First-principles data

- caesium tungstate (I-42m): HSE12 computed band gap 6.07 eV
- Ca4Pt2FeNiN2 (I4/mmm), under biaxial strain of +1.6% in the (001) plane: optB88-vdW computed band gap 0.00 eV
- Li2BaSe2 (P-3m1), in the Li2BaS2 lattice: PBE0 computed band gap 3.97 eV
- MoTeS4 (P2/m), under biaxial strain of +2% in the (100) plane: PBEsol+DMFT computed band gap 0.00 eV
- zinc blende magnesium selenide (F-43m): DFT-LDA computed band gap 2.54 eV; vs measured: band gap 4.0 eV (zincblende)
- Al2GeSe (I-42d), under biaxial strain of +1% in the (001) plane: HSE06 hybrid DFT computed band gap 1.92 eV
- CaHgBr2 (R-3m): DFT (PBEsol) computed band gap 3.09 eV
- PdPt2Sb2 (R-3m), -1% uniaxial strain along [1-100]: r2SCAN-L computed band gap 0.00 eV